Computed values

[r2SCAN on r2SCAN+rVV10 geometries] amorphous TiSi2O6, one triplet O2 molecule, at one cell's bottleneck, in a ring of 1 Ti, 7 Si and 8 O atoms, centred 1.69 Å from the nearest atom of the undisturbed glass, closest contact O to O 2.51 Å (remark: not checked against measurements; a learned potential made the glass; the search can miss sites where the gas takes an electron or reacts): barrier to permeation (highest point of the easiest path through the glass, relative to the free gas) = 0.85 eV, barrier to diffusion (highest point of the easiest path through the glass, relative to the lowest site) = 0.96 eV
[r2SCAN+rVV10] Re_5 cluster on a 1T-HfS2 monolayer, most stable isomer lying flat on the surface (remark: the flat form isn't level): shortest Re-Re distance within the cluster = 2.28 Å, shortest distance to a surface S atom = 2.18 Å, net Bader charge on the cluster = 1.08 e, net Hirshfeld spin moment on the cluster = 2.1 μB, adhesion energy against the free cluster frozen in this shape (positive if bound) = 10.33 eV
[r2SCAN+rVV10] amorphous Ta2O5 network, reaction Ta-O + H2S → Ta-SH + H-O of one molecule with one Ta-O bond, attack at the Ta of one TaO6 unit, 2.02 Å bond taken as typical, leaving O shared by 2 Ta with a bridging angle of 167° (remark: barely checked against measurements; a learned potential made the glass; other bonds change too; probably about 0.2 eV too low, to judge by coupled cluster on molecules; the search is unsure in glasses with a metal; includes the molecule's move from another atom, where it may react more easily; the attacked bond doesn't fully break): activation barrier (from the molecule's lowest state beside the bond) = 1.55 eV
[r2SCAN] Ge (Fd-3m), ordered alloy with Ga on 1 of 16 Ge sites, neutral Ge15Ga cell of symmetry F-43m (remark: good to about 1 Å³): volume change per Ga atom (from the pure host) = 0.2 Å³
[ωB97M-V//ωB97X-D3(BJ)] gas-phase dissociation MoCl(NCMe)⁻ (rearranged) → Mo(NCMe)⁻ + Cl, NCMe: acetonitrile (remark: not checked against measurements; the ion may have a lower form; a ground state's spin is unsure): dissociation energy at 0 K = 5.47 eV
[RPBE//rev-vdW-DF2] MoF6 adsorbed on Mo(321) already carrying 5.4 Si adatoms per square nanometre, 1.11 nm² surface supercell (remark: the same calculation in rev-vdW-DF2 missed its lab check on clean surfaces): adsorption energy (negative if bound) = -1.20 eV
[PBEsol on rescaled r2SCAN geometries] zirconium trialuminide (I4/mmm), freestanding nanowire (growth direction [100], diameter 0.47 nm), D0_23, 4-atom axial repeat (Al3Zr) (remark: functionals differ widely on its moments): density of states at the Fermi level = 1.13 states/(eV atom)
[r2SCAN] amorphous In-Ga-Zn oxide (In:Ga:Zn = 2:3:1), O atom (bonded to 2 In and 1 Ga; to 3 In and 1 Ga without the defect; 2.98 Å from the defect) at an O vacancy holding one H (charge -1; as H on metal; the missing O was bonded to 3 In and 1 Ga; nearest metals Ga at 2.0 Å, In at 2.3 Å, In at 2.3 Å, In at 2.4 Å and Ga at 2.8 Å) (remark: not checked against measurements; a learned potential made the glass; it may ionize in a larger cell; metals trap two of the electrons, and in HSE06 such forms are almost never as stable as charge +1; includes a lasting rearrangement of the glass; without the cell's charged background, about 0.2 eV higher per unit of positive charge; with the core hole its sign may differ): initial-state O 1s binding-energy shift (relative to its element's mean in the defect-free film) = -0.28 eV, initial-state O 1s binding-energy shift (relative to the same atom without the defect) = -0.21 eV
[r2SCAN+rVV10] OH-terminated amorphous SiO2 (4.1 OH nm⁻²), band of the O-H stretch of hydrogen-bonded OH bonded to Si (the lower in wavenumber of 2 such; one mode per cell) at the reacting site after the step (O)2Hf(NEtMe)2* + H2O → (O)2Hf(NEtMe)(OH)* + HNEtMe (earlier: Hf(NEtMe)4 binds at O-H and loses NEtMe as HNEtMe, then the grafted group loses NEtMe as HNEtMe to another O-H), 1.5 nm² supercell (remark: one small patch, and a learned potential made the glass; the product may have lower forms): mean length of the stretching bonds = 0.984 Å, Cartesian force constant between the bond's two atoms (along the bond) = 38.5 eV/Å², hydrogen-bond length from H to O = 1.61 Å
[r2SCAN] dinickel silicide (Pnma), unsupported (100) film with a thickness of 0.74 nm, made, 18 atomic planes thick, nickel outermost on each side, initially 0.63 Å from the nickel plane beneath, conduction along [010] at 300 K, decomposed by atomic-sphere weights: share of the ballistic conductance (layer 7 from the top, Ni) = 10.8 %, share of the ballistic conductance (layer 8 from the top, Ni) = 5.5 %, share of the ballistic conductance (layer 9 from the top, Si) = 0.9 %
[HSE06 ΔSCF on r2SCAN geometries] Ga-Zn-O in the amorphous phase (Ga:Zn at. ratio 1:2), Ga atom (neighbours O at 1.84, 1.86 and 1.87 Å; H at 1.66 Å; nearest metal Zn at 2.71 Å; 1.66 Å from the defect) at an O vacancy holding one H (charge +1; as H on metal; the missing O was bonded to 1 Ga and 2 Zn; nearest metals Ga at 1.7 Å, Zn at 1.9 Å, Zn at 3.3 Å, Zn at 3.3 Å and Ga at 3.3 Å) (remark: not checked against measurements; a learned potential made the glass; without the cell's charged background, about 0.2 eV higher per unit of positive charge): core-level Ga 2p binding-energy shift (relative to its element's mean in the defect-free film) = 0.70 eV
[r2SCAN ΔSCF on HSE06 geometries] HfO2/SiO2/strained-Si0.75Ge0.25(001) stack (Si in-plane lattice parameter), added S atom (bonded to 1 Si at 2.03 Å; 1.8 Å into the amorphous SiO2 from the Si0.75Ge0.25/SiO2 interface at the channel's lower face) at a Si dangling bond (backed by two Ge and one O) with added S (charge -1; 0.9 Å into the amorphous SiO2 from the Si0.75Ge0.25/SiO2 interface at the channel's lower face) in a stack (remark: atoms' shifts narrowly missed their lab check; one small model of the interface; the alloy is an ordered stand-in): core-level S 2p3/2 binding energy (from the valence band maximum of Si0.75Ge0.25, calibrated to one measured line) = 160.01 eV
[HSE06] rutile germania, As_Ge, charge 0, spin 1/2, about D2h symmetry, nucleus: As with 6 O at 1.93 to 1.96 Å, part of the defect and with the most spin (remark: this charge is never the stable one; the isotropic part lacks core polarization; in a test radical the isotropic part was over 25% off the all-electron value): principal ⁷⁵As hyperfine value (smallest in size) = 8233 MHz, principal ⁷⁵As hyperfine value (middle in size) = 8240 MHz, principal ⁷⁵As hyperfine value (largest in size) = 8247 MHz
[r2SCAN ΔSCF] amorphous Ga-Zn oxide (Ga:Zn = 5:1), Zn atom (neighbours O at 1.95, 1.96 and 1.97 Å; H at 1.70 Å; nearest metal Ga at 2.96 Å; 1.7 Å from the defect) at interstitial H (charge -1; as H on metal; nearest metals Zn at 1.7 Å, Ga at 1.7 Å, Ga at 2.6 Å, Ga at 2.6 Å and Ga at 3.3 Å) (remark: not checked against measurements; a learned potential made the glass; usually not the lowest form at this charge; without the cell's charged background, about 0.2 eV higher per unit of positive charge): core-level Zn 2p binding-energy shift (relative to its element's mean in the defect-free film) = 0.09 eV
[PBEsol] Si(100)-(2×1):H,OH (one of each per dimer, OH at the same end of every dimer in a row), band of the antisymmetric Mo-O stretch of O bonded to Mo (one mode per cell) at the reacting site before the step O-H* + O-MoO2Cl* → (O)2MoO2* + HCl (earlier: MoO2Cl2 binds at O-H and loses Cl as HCl), 1.2 nm² supercell (remark: another conformer than in r2SCAN+rVV10): harmonic wavenumber = 951 cm-1
[rev-vdW-DF2//r2SCAN+rVV10] Re(0001) at a terrace loading of 5.7 Cl/nm², etch step *ReO3 + *Cl → ReO3Cl(g) (the Re is an adatom, and takes Cl from the terrace), surface unit cell of 1.05 nm² (remark: not checked against measurements): reaction energy (to the separated products) = 3.45 eV, reaction energy (to the adsorbed product in its lowest form found) = 0.64 eV, desorption energy of the gaseous product (from its lowest adsorbed form found) = 2.81 eV